{"formula": "hcp Hf", "sg": "P6₃/mmc", "xc": "revPBE", "resistivity times mean free path, ρλ (in the basal plane) [10⁻¹⁶ Ω m²]": 15.09, "resistivity times mean free path, ρλ (along c) [10⁻¹⁶ Ω m²]": 12.27}
{"formula": "cubic InAs", "sg": "F4̄3m", "case": "at p = 3 GPa", "xc": "PBEsol", "longitudinal speed of sound in a polycrystal [km/s]": 4.234, "transverse speed of sound in a polycrystal [km/s]": 2.118, "elastic Debye temperature [K]": 236.1, "experiment": "InAs (F-43m) at ambient pressure: longitudinal speed of sound 4.2 km/s, transverse speed of sound 2.35 km/s; InAs (sphalerite, F-43m) at ambient pressure: Debye temperature 249 K"}
{"formula": "NbWAlC", "sg": "P6₃mc", "xc": "r²SCAN", "resistivity from phonons at 300 K (in the basal plane) [μΩ cm]": 14.40, "resistivity from phonons at 300 K (along c) [μΩ cm]": 46.41, "electron-phonon coupling constant λ": 0.414, "electrons' mean free path at 300 K [nm]": 7.163}
{"formula": "ScAlN2", "sg": "P3m1", "xc": "PET-OMAD-S (machine-learned potential)", "shear modulus (Hill average) [GPa]": 65.65, "Young's modulus (Hill average) [GPa]": 173.4, "elastic constant C11 [GPa]": 263.8, "elastic constant C12 [GPa]": 122.0, "elastic constant C13 [GPa]": 121.2, "elastic constant C33 [GPa]": 203.6}
{"formula": "ScInN2", "sg": "P3m1", "case": "-3% biaxial strain in the (0001) plane", "xc": "PBEsol", "transverse speed of sound in a polycrystal [km/s]": 2.887, "elastic Debye temperature [K]": 398.6}
{"formula": "Ba₂ZnN₂", "sg": "I4/mmm", "xc": "GLLB-SC", "calculated smallest direct gap [eV]": 1.627}
{"formula": "ordered In₀.₅Al₀.₅N", "sg": "R3m", "case": "-1% biaxial strain parallel to (0001)", "xc": "PBEsol", "elastic constant C33 [GPa]": 363.0, "elastic constant C44 [GPa]": 59.24, "energy relative to the unstrained cell [meV/atom]": 2.953, "mean in-plane stress, positive in tension [GPa]": -3.469, "Poisson's ratio (Hill average)": 0.310, "longitudinal speed of sound in a polycrystal [km/s]": 6.988}
{"formula": "ordered Ba₀.₇₅Sr₀.₂₅Cl₂", "sg": "Pm3̄m", "xc": "PET-OMAD-S (machine-learned potential)", "volume [Å³/atom]": 30.7}